Computed values

Within r²SCAN, a V_O–2H complex near the a-SiO₂/a-InGaZnO₄ interface in model 2 (a-InGaZnO₄ side of interface 1, d = 1.2 Å) (remark: one site in one model; one charge is only metastable; the passivant doesn't stay bonded at the defect; the defect moves or rebonds away from this site; includes a wider rearrangement of the stack; an unsure charge correction; the same calculation in HSE06 missed its lab check) is found to have a transition level above valence band of amorphous InGaZnO4 (+4/+3) of 4.01 eV.
Within r²SCAN, Ga-site Mg near the a-Al₂O₃/a-InGaZnO₄ interface (a-InGaZnO₄ side of interface 1, d = 2.3 Å) (remark: one site in one model; the glass itself may hold the carrier; includes a wider rearrangement of the stack; the same calculation in HSE06 missed its lab check) is found to have a transition level above valence band of amorphous InGaZnO4 (+1/-1) of 0.59 eV.